Calculated properties

PET-OMAD-S (machine-learned potential) gives GaLaZn [P4/nmm] a wavenumber of the lowest-lying optical phonon at the Brillouin zone centre (negative if imaginary) of 66.81 1/cm.
PBEsol on HSE06 bands + spin-orbit coupling gives NaCl-type strontium selenide (-1.2% biaxial strain in the (001) plane) a 300 K electron mobility averaged over x, y and z of 53.31 cm² V⁻¹ s⁻¹, a mean mobility of electrons parallel to the strained plane at room temperature of 52.61 cm² V⁻¹ s⁻¹ and an out-of-plane component of the electron mobility μ_n under in-plane strain (300 K) of 54.71 cm² V⁻¹ s⁻¹.